First-principles data

Y/Cl co-doped o-ZrO₂ (nonpolar Pbcn, Y on 6.25% of cation sites, Cl on 3.12% of anion sites), fully relaxed Zr₃₀Y₂O₆₂Cl₂ supercell, one special quasi-random structure by PBEsol (remark: not checked against measurements) -> theoretical bandgap energy (counting any defect levels) 4.15 eV
HfZrO4 in Pc, F on O's site next to Ga on Hf's site, polar orthorhombic phase, Hf and Zr in alternate (001) planes, charge +1, spin 1/2, on the O site with 2 Hf and 1 Zr at a mean 2.11 Å, about C1 symmetry, nucleus: Zr with 7 O at 2.02 to 2.37 Å, 2.37 Å from the atom with the most spin by PBEsol on HSE06 geometries (remark: a lower, rearranged state exists; the isotropic part lacks core polarization) -> ⁹¹Zr anisotropic hyperfine coupling constant b (A∥ = a + 2b) 0.30 MHz
a-Al₂O₃/a-InGaZnO₄ interface with a nearby oxygen vacancy, 2.5 Å into the a-InGaZnO₄ from interface 2 by r2SCAN (remark: one site in one model; one charge is only metastable; the glass itself may hold the carrier; the defect moves or rebonds away from this site; a lower state of another sort isn't counted; a lower structure may be missing; the same calculation in HSE06 missed its lab check) -> thermodynamic transition level ε(+2/0) relative to the valence band maximum of amorphous InGaZnO₄ 2.04 eV
indium zinc oxide (amorphous, 1 In per 1 Zn), O atom (bonded to 4 Zn; 2.00 Å from the defect) at an O vacancy (charge +2; the missing O was bonded to 1 In and 2 Zn; nearest metals Zn at 2.0 Å, Zn at 2.1 Å, In at 2.2 Å, Zn at 3.4 Å and Zn at 3.6 Å) by HSE06 on r2SCAN geometries (remark: such values missed their lab check; a learned potential made the glass) -> ¹⁷O QCC (C_Q) 0.81 MHz
hydrolytic Si-O bond cleavage in Si(SiH₃)₃-OH, representing silicon, by water in water, associative mechanism in pure water, 3 extra explicit H2O, alternative to the lowest-energy path found by r2SCAN-D4/SMD//B3LYP-D4 (remark: this method missed its lab check) -> ΔG‡(25 °C, largest rise from reactants or any earlier minimum) 97.2 kJ mol⁻¹
gas-phase protolysis Cu(P(CH3)3)Cp + CH3OH → Cu(P(CH3)3)(CH3O) + CpH by r2SCAN-D4//ωB97X-D3(BJ) (remark: the same calculation in ωB97M-V missed its lab check on activation energies; the saddle lies below the separated products) -> ΔH‡ (298 K, singlet path, vs. separated reactants) 40.1 kJ mol⁻¹
α-cristobalite SiO2(101) with 4.9 single silanols per nm², band of the skeletal bend at C bonded to O and Ru (mixed with the skeletal bend at Ru bonded to six C and O; bend of OH bonded to Ru and Si; the 3rd highest in wavenumber of 3 such; one mode per cell) at the reacting site after the step Ru(chd)(CO)3 → Ru(chd)(CO)2* + CO (chd = 1,3-cyclohexadiene), 1.6 nm² cell by PBEsol (remark: not checked against measurements; the product may have lower forms; less sure, as it couples to atoms that were held) -> infrared intensity I⊥ (per cell, field perpendicular to the surface plane) 0.0 km/mol
reaction Mo(CH2CHCH2)Cp(CO)2* → Mo(cyclo[CCHCHCHCH])(CH2CHCH2)(CO)2* + H* on Mo(321) precovered with 10.8 H per nm², cell cross-section 1.67 nm^2 by RPBE//rev-vdW-DF2 (remark: an adsorbate's ring lies on the surface, and has nearly left its metal; the barrier may be too high, as the path starts above the reactants' lowest state; the barrier may be too low, as DFT didn't follow the whole path; the reactant is unbound in this method, so this means little) -> energy barrier for the surface reaction from the adsorbed initial state 0.34 eV
CuCl* → Cu* + Cl* on θ-CuAl₂(001) (Al-terminated) with 6.2 C₂H₅/nm² preadsorbed, cell cross-section 1.46 nm^2 by r2SCAN+rVV10//rev-vdW-DF2 (remark: the same calculation in rev-vdW-DF2 missed its lab check on clean surfaces' barriers; the surface itself rearranges; the layer has a lower arrangement that the search missed) -> energy barrier for the surface reaction from the adsorbed initial state 0.54 eV
a C dangling bond (backed by three Si) near the interface of SiO2 on the polar faces of 4H-SiC (model 3), 0.7 Å into the 4H-SiC from interface 2, the C face, (000-1), of 4H-SiC against SiO2, total charge 0, reaction: C• + H2 → C-H + H by LC-ωPBE (remark: one path at one site in one model; the same calculation in HSE06 missed its lab check) -> ΔEIS vs. DB⁰ + H₂(g) 0.16 eV, transition-state energy relative to the isolated neutral dangling bond and gas-phase H₂ 0.52 eV, energy of the reaction-path end point relative to the neutral dangling bond and H₂ at infinite separation 0.13 eV, reaction energy from isolated reactants to isolated products -0.03 eV
amorphous In-Zn oxide (In:Zn = 1:5), O atom (bonded to 1 In and 2 Zn; 2.76 Å from the defect) at interstitial H (charge +1; as a hydroxyl; nearest metals Zn at 2.4 Å, Zn at 2.4 Å, Zn at 2.6 Å, Zn at 2.6 Å and In at 2.7 Å) by HSE06 on r2SCAN geometries (remark: such values missed their lab check; a learned potential made the glass) -> ¹⁷O QCC (C_Q) 3.14 MHz
zincite (ZnO), arsenic substitutional on oxygen (As_O), total spin moment of 2 μB in the +1 charge state and 1 μB in the 0 charge state by r2SCAN + one-dimensional multiphonon theory with HSE06 coupling (remark: from an extrapolated curve; depends on where the coupling is taken; such values missed their lab check badly, and real capture can be far faster) -> σp(T = 300 K) for direct multiphonon capture of a hole at a defect of charge 0 7.2e-15 cm²
rutile GeO2 in P42/mnm, N on O's site, net spin 1 μB at charge 0 and 0 μB at charge -1 by HSE06 + one-dimensional multiphonon theory (remark: other routes probably dominate; depends on where the coupling is taken; such values missed their lab check badly, and real capture can be far faster) -> electron capture cross section by direct multiphonon emission at 300 K for the defect in charge state 0 6.7e-18 cm², electron capture cross section by direct multiphonon emission at 150 K for the defect in charge state 0 8.7e-18 cm², electron capture cross section by direct multiphonon emission at 450 K for the defect in charge state 0 5.9e-18 cm², direct multiphonon rate coefficient for electron capture at T = 300 K into the defect with initial charge q = 0 1.5e-10 cm³/s, thermal activation energy of σn near 300 K, electron capture at q = 0 -0.01 eV
wurtzite AlN, complex of a sulfur substitutional on nitrogen and a hafnium substitutional on aluminum (S_N–Hf_Al), charge state 0, S = 1, approximately C_3v symmetry by PBEsol on HSE06 geometries -> total aluminum spin population 0.57 electrons, total hafnium spin population 0.80 electrons, total nitrogen spin population 0.46 electrons, total sulfur spin population 0.18 electrons
NbC in Fm3̄m, cubic, cadmium diffusion via vacancies, C-site substitutional–vacancy pair, vacancy also on the C site by optB86b-vdW on r2SCAN geometries (remark: the same calculation in r2SCAN missed its lab check) -> activation energy of diffusion at a fixed vacancy concentration 2.98 eV
cleavage of the Mo–O bond by aqueous F⁻ in the MoO₂(OH)-OMoO₂OH cluster model of MoO₃, +1 explicit H₂O, etchant 1 mol/L, metal coordinates the incoming group first by ωB97M-V/C-PCM//B3LYP-D4 (remark: this method missed its lab check; the change with temperature is unreliable; the metal has fewer neighbors than in many solids, so may react far more easily than its film; the metal may hold too few waters; with so few waters the barrier may be far off; ωB97M-V's barriers on metals are below measured ones; forms with a further bridge, which can be much lower, were left out) -> log10 of the reaction rate per bond in 1/s from the Eyring equation at 80 °C with 1 M etchant 6.5